crystal; symmetry; system; method; remark; γ_surf [J/m2]; experiment
(001) α-cristobalite silica surface; -; 15.8 Å slab; r2SCAN; -; 2.2; SiO2 (phase not stated): mean surface energy 0.307 J/m² (silica)
MgZnO2; Pmc21; (010) surface, 11.2 Å film; PBEsol; -; 1.3; -
NiAs-type ZrTe; P63/mmc; (11-20) surface, 3.7 Å film; MACE-MPA-0 (machine-learned potential); -; 0.6; -
LaLuO3; P3m1; (11-20) surface, 7.5 Å film; revPBE; doubtful: it includes the strain energy of another functional's geometry; 1.0; -
(11-20) hexagonal ordered Hf0.5Zr0.5N surface; P-6m2, #187; 9.4 Å slab; PBE; doubtful: it includes the strain energy of another functional's geometry; 2.7; -
(010) orthorhombic NiCoGeSi surface; Pmc2_1, #26; 17.4 Å slab; PBE; doubtful: it includes the strain energy of another functional's geometry; 2.1; -
(100) tetragonal Al4Ba surface; I4/mmm, #139; 9.0 Å slab; MACE-MPA-0 (machine-learned potential); -; 0.7; -
(100) monoclinic ordered Mg0.6Zn0.4O surface; C2/m, #12; 17.5 Å slab; PBE+U; doubtful: it includes the strain energy of another functional's geometry; 2.4; -
CoAgCu; I4mm; (110) surface, 9.2 Å film; PW91; doubtful: it includes the strain energy of another functional's geometry; 1.4; -
(010) orthorhombic ZrSiC2 surface; Pmc2_1, #26; 6.2 Å slab; PBEsol; doubtful: it includes the strain energy of another functional's geometry; 2.1; -
(110) tetragonal Hf3CN2 surface; I4/mmm, #139; 9.2 Å slab; r2SCAN; -; 1.7; -
(11-20) trigonal ordered CdSe0.5Te0.5 surface; P3m1, #156; 6.8 Å slab; PBEsol; doubtful: it includes the strain energy of another functional's geometry; 0.3; -